DFT results

Formula, Space group, Functional, Result
TiW2VO8, No. 8, PBEsol, mean nearest-neighbour (NN) distance of titanium for a coordination number of 5 1.960 angstrom; mean nearest-neighbour (NN) distance of tungsten for a coordination number of 5 1.942 angstrom
CaPbZrTiO6, Pm, PBEsol, mean nearest-neighbour (NN) distance of titanium for a coordination number of 5 1.925 angstrom; mean nearest-neighbour (NN) distance of zirconium for a coordination number of 5 2.037 angstrom
HfTi2VO8, No. 6, PBEsol, mean nearest-neighbour (NN) distance of titanium for a coordination number of 5 1.901 angstrom
hafnium titanate, No. 7, PBE, mean nearest-neighbour (NN) distance of titanium for a coordination number of 5 1.948 angstrom
Ti3VO8, Cm, PBE, mean nearest-neighbour (NN) distance of titanium for a coordination number of 5 1.943 angstrom
Ti2WVO8, Cm, PBEsol, mean nearest-neighbour (NN) distance of titanium for a coordination number of 5 1.946 angstrom; mean nearest-neighbour (NN) distance of tungsten for a coordination number of 5 1.902 angstrom
Pb3ZrTi2O9, No. 6, PBEsol, mean nearest-neighbour (NN) distance of titanium for a coordination number of 5 1.941 angstrom
ZrHfTiGeO8, No. 6, r²SCAN, mean nearest-neighbour (NN) distance of titanium for a coordination number of 5 1.911 angstrom; mean nearest-neighbour (NN) distance of hafnium for a coordination number of 5 2.005 angstrom